Computed values

| formula | symmetry | functional | density of states within about 0.4 eV of the Fermi energy [states/eV per atom] | electron spin polarization in an energy window around E_F [%] | largest on-site spin moment [Bohr magnetons] |
|---|---|---|---|---|---|
| TiNbWO8 | Amm2 | r²SCAN | 0.251 | -53.93 | 0.571 |